Simulation summary

RbCl5 in Fmm2 was studied in G0W0 with spin-orbit coupling, where its calculated band gap equals 3.7 eV.
LaCu2Al3 in P6/mmm was studied in PBEsol, where its calculated band gap equals 0.0 eV.
Within HSE06, Ge2Sb2Se3S2 in P-3m1 is found to have a calculated band gap of 0.3 eV.
Within r²SCAN, NiCu3Be4 in Im-3m is found to have a calculated band gap of 0.0 eV.
Within r²SCAN, HBO2 in Cc is found to have a calculated band gap of 7.8 eV.
Within HSE06, GeTe (germanium(II) telluride) in Pnma is found to have a calculated band gap of 0.6 eV. Experiment gives GeTe (R3m) an optical gap of 0.5 eV.
Rb2H2TeSe in Pm was studied in r²SCAN+rVV10, where its calculated band gap equals 2.8 eV.
Within r²SCAN, PbLa2S4 in I-42d is found to have a calculated band gap of 2.4 eV.
half-Heusler TiCoAs in F-43m (start: r²SCAN) was studied in GW (G0W0@r²SCAN), where its calculated band gap equals 1.6 eV.
pyrite-type zinc diselenide was studied in HSE06, where its calculated band gap equals 1.7 eV.
Within HSE06, Na2O2 (disodium peroxide) in P-62m is found to have a calculated band gap of 4.0 eV.
ZrSiTe (zirconium silicon telluride) in P4/nmm was studied in PBEsol, where its calculated band gap equals 0.0 eV.